DFT results

In4As2Se3 in P1 was studied in r2SCAN+rVV10, where its mass density equals 5.48 g/cc, its energy above the lowest-energy combination of other phases equals 7 meV atom⁻¹ and its cohesive energy equals 3.28 eV atom⁻¹.

Within r2SCAN+rVV10, (BF₃)(PF₃) in No. 19 is found to have a mass density of 2.32 g/cc, an energy above the lowest-energy combination of other phases of 20 meV atom⁻¹ and a cohesive energy of 4.66 eV atom⁻¹.

TiWO5 in P21/c was studied in r²SCAN, where its mass density equals 6.58 g/cc, its energy above the lowest-energy combination of other phases equals 29 meV atom⁻¹ and its cohesive energy equals 6.56 eV atom⁻¹.

Within r2SCAN+rVV10, TiP₃N₆ in No. 190 is found to have a mass density of 3.14 g/cc, an energy above the lowest-energy combination of other phases of 308 meV atom⁻¹, a cohesive energy of 4.93 eV atom⁻¹ and a DOS at the Fermi level of 0.14 per eV per atom.

Mg₂CoSe₃ in No. 129 was studied in r2SCAN+rVV10, where its mass density equals 4.77 g/cc, its energy above the lowest-energy combination of other phases equals 73 meV atom⁻¹, its cohesive energy equals 3.80 eV atom⁻¹ and its DOS at the Fermi level equals 0.29 per eV per atom.

Ga2MoO6 in Pbcn was studied in r²SCAN, where its mass density equals 5.84 g/cc, its energy above the lowest-energy combination of other phases equals 104 meV atom⁻¹ and its cohesive energy equals 5.13 eV atom⁻¹.

Within r2SCAN+rVV10, Ir2MoO7 in P21/c is found to have a mass density of 8.89 g/cc, an energy above the lowest-energy combination of other phases of 28 meV atom⁻¹, a cohesive energy of 5.51 eV atom⁻¹ and a DOS at the Fermi level of 0.32 per eV per atom.

Within r2SCAN+U, FeVO₄ in No. 63 is found to have a mass density of 3.96 g/cc and an energy above the lowest-energy combination of other phases of 4 meV atom⁻¹. As measured, FeVO4 (P-1) has a density of 3.68 g/cm³.

Fe₅SiB₂ in No. 140 was studied in PBEsol, where its mass density equals 7.31 g/cc, its energy above the lowest-energy combination of other phases equals 23 meV atom⁻¹ and its DOS at the Fermi level equals 0.93 per eV per atom.

TaO₂(NO₃) in No. 113 was studied in r2SCAN+rVV10, where its mass density equals 4.60 g/cc, its energy above the lowest-energy combination of other phases equals 26 meV atom⁻¹ and its cohesive energy equals 5.56 eV atom⁻¹.

Ag₂GaBO₄ in No. 132 was studied in r²SCAN, where its mass density equals 6.24 g/cc, its energy above the lowest-energy combination of other phases equals 121 meV atom⁻¹ and its cohesive energy equals 4.70 eV atom⁻¹.

Within r²SCAN, ScTa₆Ge in No. 51 is found to have a mass density of 13.58 g/cc, an energy above the lowest-energy combination of other phases of 38 meV atom⁻¹, a cohesive energy of 7.17 eV atom⁻¹ and a DOS at the Fermi level of 0.98 per eV per atom.

Fe₂Al₂Si₃ in No. 2 was studied in r²SCAN, where its mass density equals 4.67 g/cc, its energy above the lowest-energy combination of other phases equals 132 meV atom⁻¹, its cohesive energy equals 4.48 eV atom⁻¹ and its DOS at the Fermi level equals 0.32 per eV per atom.

MnGe in No. 123 was studied in r²SCAN, where its mass density equals 6.95 g/cc, its cohesive energy equals 3.58 eV atom⁻¹ and its DOS at the Fermi level equals 0.555 per eV per atom.

BaZn₂S₃ in No. 29 was studied in r²SCAN, where its mass density equals 4.16 g/cc, its energy above the lowest-energy combination of other phases equals 35 meV atom⁻¹ and its cohesive energy equals 3.74 eV atom⁻¹.

Within r²SCAN, K₅SiN₃ in No. 189 is found to have a mass density of 2.20 g/cc, an energy above the lowest-energy combination of other phases of 301 meV atom⁻¹, a cohesive energy of 2.72 eV atom⁻¹ and a DOS at the Fermi level of 0.26 per eV per atom.